[r2SCAN+U] NiAu2ZrO4 (Pm): ρ = 9.67 g/cm³, energy relative to the most stable decomposition products = 94 meV atom⁻¹, electronic density of states at the Fermi level N(E_F) = 0.28 per eV per atom